First-principles data

Task: estimate the DFT-r2SCAN result for CaIn2Si2 [P4mm].
Answer: enthalpy of formation 0.01 eV/atom

Task: estimate the DFT-PBE result for C substituting for N (site 4 of 8) in In3Ga4AlN8 [Pm] (6.25% C).
Answer: theoretical largest spacing between adjacent energy levels near the Fermi level 0.572 eV and theoretical HOMO-LUMO gap 0.000 eV

Q: What does DFT (LDA) give for Cs$_3$OI [P6$_3$/mmc, #194]?
A: The theoretical bandgap is 2.04 eV.

Task: estimate the HSE06@PBE result for Cd$_2$HgZnTe$_4$ [C2, #5].
Answer: theoretical bandgap 0.99 eV

Q: What does revPBE+D3(BJ) give for Cd$_5$HgS$_3$Se$_3$ [Pm, #6]?
A: The enthalpy of formation is -0.54 eV/atom.

Task: estimate the r²SCAN+D4 result for a free-standing 2D crystal of InGa$_5$Te$_6$ [Cm, #8] (1-layer slab).
Answer: ionization energy 5.18 eV

Task: estimate the DFT-PBE result for the (001) surface plane of rutile VO$_2$ [P4$_2$/mnm, #136] (d$_{slab}$ = 4.2 Å).
Answer: average DOS within approximately ±0.2 eV of the Fermi level 0.340 states/eV per atom, spin polarisation near the Fermi level 99.00 % and largest atomic spin magnetic moment 0.774 μ_B

Q: What does DFT (LDA) give for GeSb$_2$S$_4$ [R3m, #160]?
A: The isotropic shear modulus μ (Hill approximation) is 34.22 GPa, the aggregate Young's modulus Y (VRH) is 83.78 GPa, the elastic stiffness constant C$_{11}$ is 112.3 GPa and the elastic stiffness constant C$_{12}$ is 32.62 GPa.

Q: What does DFT-PBE give for Ga at the Sc position in YSc$_2$N$_3$ [C2/m, #12] (on 1 of 10 sublattice sites) (remark: doubtful: it includes the strain energy of another functional's geometry)?
A: The substitutional energy is 4.34 eV.

Q: What does PET-MAD-S 1.6 (machine-learned potential) give for Ta$_6$C$_2$N [P312, #149]?
A: The mean atomic volume is 13.6 Å3/atom.

Q: What does r²SCAN+rVV10 give for a neutral vacant Te site (next to 2 Bi and 1 Sb) in a sheet of Bi$_2$Sb$_2$SeTe$_5$ (20 atoms/cell)?
A: The theoretical largest spacing between adjacent energy levels near the Fermi level is 0.456 eV and the theoretical HOMO-LUMO gap is 0.456 eV.

Task: estimate the DFT-PBEsol result for ZrSn3O8 [R-3].
Answer: B$_0$ 219 GPa